| compound | symmetry | case | functional | remark | result |
|---|---|---|---|---|---|
| NbS3-HP | P21/m | (2 0 -3) surface plane | r2SCAN+rVV10 | - | surface energy 0.31 J/m2 |
| HgGeTeO6 | P312 | - | HSE06 | - | magnetic moment 0.00 μB/atom |
| PbLa4Te3 | I4/mmm | - | the Boltzmann equation for a metal (on r2SCAN's electron-phonon coupling, with PBEsol's spin-orbit correction) | - | mean free path of electrons at 300 K in r2SCAN, with any correction for spin-orbit coupling 7.9 nm; phonon-limited resistivity at 300 K in r2SCAN, with any correction for spin-orbit coupling 33.46 μΩ cm; resistivity at 300 K of a square wire 8 nm wide in r2SCAN, with any correction for spin-orbit coupling 54.5 μΩ cm; Drude lifetime of the electrons at 300 K in r2SCAN, with any correction for spin-orbit coupling 13.3 fs; ratio of the highest to the lowest resistivity by direction 1.01; phonon-limited resistivity at 300 K along the best direction 33.25 μΩ cm |
| Sc2Hf3N4 | P-3m1 | - | r2SCAN | - | spread of the superconducting gap over the Fermi surface in r2SCAN 71 %; coherence length without defects in r2SCAN 321 nm; London penetration depth without defects in r2SCAN 79 nm; product of λ and the phonons' mean square energy in r2SCAN 581 meV²; logarithmic mean energy of the phonons that couple in r2SCAN 23.2 meV |
| Lu3Sb2S | P-3m1 | - | r2SCAN | - | shear modulus 49 GPa; Young's modulus 121 GPa |
| DyFe4Be | P6/mmm | - | r2SCAN+DMFT at 600 K with a fixed double counting | 4f levels left out | daylight transmittance of a metal's 10 nm film by DMFT 24 %; paramagnet's gap in DMFT's optics 0.0 eV; weight of the conductivity under 0.5 eV by DMFT, as a share of the bands' 83 %; absorption coefficient at 5000 nm by DMFT 30.4 per μm; reflectance at 5000 nm by DMFT 85 %; solar absorptance of a flat surface by DMFT 34.5 % |
| Nb2Co3Ga | P63/mmc | - | r2SCAN | - | formation energy -0.22 eV/atom |
| FeCo5Al4 | R-3m | - | r2SCAN | - | bulk modulus 186 GPa |